Calculations on Sn3GeSi in R3m, No. 160 with MS-B86bl yield a heat of formation of 0.11 eV per atom. With DFT (PBEsol), we obtain for LiYPdGe in F-43m, No. 216 a heat of formation of -0.77 eV per atom. With HSE06 hybrid DFT, we obtain for Mg3InN3 in P4/mmm, No. 123 a heat of formation of -0.22 eV per atom. Calculations on Ba2LaNbO6 in C2/m, No. 12 with r2SCAN+D3(BJ) yield a heat of formation of -3.34 eV per atom. With PET-MAD-S 1.6 (machine-learned potential), we obtain for Cs2Ta2TeSSe4 in P1, No. 1 a heat of formation of -1.15 eV per atom. With r2SCAN meta-GGA, we obtain for WGeSi in Cmmm, No. 65 a heat of formation of -0.06 eV per atom. With r2SCAN meta-GGA, we obtain for RuB2 in Pmmn a heat of formation of -0.31 eV per atom. Calculations on In2B3Sb5 in R3m, No. 160 with DFT (PBEsol) yield a heat of formation of 0.39 eV per atom.